| Formula | Space group | Case | Functional | Remark | Surface energy [J/m2] | measured |
|---|---|---|---|---|---|---|
| AlGaN<sub>2</sub>(11-20) surface | P3m1 | 4.8 Å film | GGA-PBE | - | 2.00 | - |
| Al<sub>2</sub>S<sub>3</sub>(0001) surface | R-3c | 8.2 Å film | GGA-PBEsol | - | 0.15 | - |
| Ni<sub>2</sub>Pt(100) surface | I4/mmm | 5.3 Å film | MEAM (force field) | - | 1.70 | - |
| vacancy-ordered double perovskite WCs<sub>2</sub>Cl<sub>6</sub>(111) surface | Fm-3m | 6.1 Å film | GGA-PBE | - | 0.06 | - |
| Al<sub>6</sub>As<sub>5</sub>P(10-10) surface | P31m | 12.0 Å film | AM05 | doubtful: it includes the strain energy of another functional's geometry | 0.66 | - |
| Al<sub>3</sub>Sb<sub>2</sub>As(11-20) surface | P3m1 | 8.6 Å film | PBE+D3(BJ) | doubtful: it includes the strain energy of another functional's geometry | 0.74 | - |
| GeSiO<sub>4</sub>(110) surface | C222<sub>1</sub> | 10.2 Å film | vdW-DF-cx | doubtful: it includes the strain energy of another functional's geometry | 1.08 | - |
| Pt | Fm-3m | (110) surface, 4.2 Å film | GGA-PBEsol | - | 2.42 | Pt (Fm-3m): mean surface energy = 2.28 J/m² (at the melting point) |
| SnGeO<sub>4</sub>(100) surface | I-4m2 | 5.8 Å film | AM05 | doubtful: it includes the strain energy of another functional's geometry | 0.78 | - |
| GaIn<sub>4</sub>As<sub>5</sub>(100) surface | Imm2 | 6.5 Å film | CHGNet 0.3.0 (machine-learned potential) | - | 0.18 | - |
| Ta<sub>3</sub>Ge<sub>2</sub>Si<sub>4</sub>(001) surface | C222 | 6.7 Å film | PET-OMat-S (machine-learned potential) | - | 2.09 | - |
| AlGa<sub>2</sub>As<sub>3</sub>(11-20) surface | P3m1 | 10.0 Å film | optB86b-vdW | doubtful: it includes the strain energy of another functional's geometry | 0.83 | - |
| CoB(010) surface | Pnma | 9.1 Å film | DFT-LDA | doubtful: it includes the strain energy of another functional's geometry | 3.69 | - |
| ScAlO3 | R3c | (11-20) surface, 5.1 Å film | GGA-PBEsol | - | 1.52 | - |
| RbSbF6 | R-3 | (11-20) surface, 3.9 Å film | SevenNet-l3i5+D3(BJ) (machine-learned potential) | - | 0.20 | - |
| Ag<sub>2</sub>S(010) surface | Cmcm | 6.9 Å film | r²SCAN | - | 0.25 | - |
| In2Ga2AlP5 | Imm2 | (010) surface, 4.0 Å film | GGA-PBEsol | - | 0.66 | - |
| TiHfO<sub>4</sub>(010) surface | Pc | 5.3 Å film | PET-OMat-S (machine-learned potential) | - | 0.52 | - |
| tiemannite (HgSe) | - | (110) slab, 11.1 Å film | MACE-MPA-0 (machine-learned potential) | - | 0.13 | - |
| Cu<sub>6</sub>Ni(100) surface | C2/m | 8.4 Å film | MEAM (force field) | - | 1.37 | - |
| MoZrN<sub>2</sub>(11-20) surface | P-6m2 | 7.4 Å film | GGA-PBEsol | - | 2.34 | - |
| PbTe(110) surface | Fm-3m | 18.1 Å film | RPBE | doubtful: it includes the strain energy of another functional's geometry | 0.20 | - |
| BaSrSi4 | I-4m2 | (100) surface, 6.7 Å film | PET-OMat-S (machine-learned potential) | - | 0.71 | - |
| BaLa2ZrO6 | P21/c | (001) surface, 6.0 Å film | GGA-PBEsol | - | 0.83 | - |